DFT results

intermetallic Zr₄PtCu (P4/mmm), (110) slab, slab thickness = 4.6 Å by HSE06 => work function 3.82 eV
BaAu3Si (R3m), (11-20) surface, 6.8 Å film by r2SCAN (remark: doubtful: the cells may differ in a second way, such as a distortion that only some of them made, so their differences needn't come from the stated change) => work function 3.81 eV